{"compound": "germanium dangling bond with three silicon neighbors near the interface between SiO2 and relaxed Si0.75Ge0.25(001)", "system": "0.5 Å into the Si0.75Ge0.25 from interface 2, total charge +1, reaction: Ge-H + H on an anion → bare Ge + H2", "method": "r2SCAN + harmonic transition-state theory", "remark": "one path at one site in one model; may include a change elsewhere in the stack; only H's modes are counted; no tunnelling; the same calculation in HSE06 missed its lab check", "forward H/D kinetic isotope effect at 125 °C": 3.6, "forward H/D kinetic isotope effect at 400 °C": 2.3, "kr,H/kr,D at 125 °C": 2.0, "kr,H/kr,D at 400 °C": 1.9}